DFT results

OH- and NH-terminated β-Si3N4(0001) (6.0 OH/nm², 6.0 NH/nm²), reaction AcOH → OAc* + H* (by O-H scission, opening one of the surface's Si-N bonds; AcOH = acetic acid), surface cell area 1.50 nm², p = 10 Pa by transition-state theory on r2SCAN+rVV10 (remark: this method missed its lab check on sticking probabilities; a higher saddle may lie on the way; a lower path may exist; the product can fall back, so it assumes a further step that takes 1 s; the slab has a lower form; with estimated vibrations) => lg(r_net / s⁻¹) per site, competing pathways excluded, T = 150 °C -21.8, lg(r_net / s⁻¹) per site, competing pathways excluded, T = 250 °C -20.4, lg(r_net / s⁻¹) per site, competing pathways excluded, T = 350 °C -19.4, lg(r_net / s⁻¹) per site, competing pathways excluded, T = 450 °C -18.6
OH-terminated amorphous SiO2 (4.1 OH nm⁻²), reaction Al(iBu)3 → AlC8H18* + C4H9* (Al(iBu)3 = triisobutylaluminium), surface cell area 1.45 nm², p = 10 Pa by transition-state theory on rev-vdW-DF2//r2SCAN+rVV10 (remark: this method missed its lab check on sticking probabilities; one patch of a glass that a learned potential made; the product can fall back, so it assumes a further step that takes 1 s; the slab has a lower form; with estimated vibrations) => lg(r_net / s⁻¹) per site, competing pathways excluded, T = 150 °C -2.6, lg(r_net / s⁻¹) per site, competing pathways excluded, T = 250 °C -2.8, lg(r_net / s⁻¹) per site, competing pathways excluded, T = 350 °C -3.0, lg(r_net / s⁻¹) per site, competing pathways excluded, T = 450 °C -3.9